When an ordered alloy with Bi on 1 of 16 Si sites in Si (space group Fd-3m) (neutral Si15Bi cell of symmetry F-43m, in shear on (111) along [11-2], other stresses relaxed) is calculated with DFT-r2SCAN, the interatomic distance of the most elongated Si-Bi neighbor pair at 49% applied shear strain is 2.815 Å.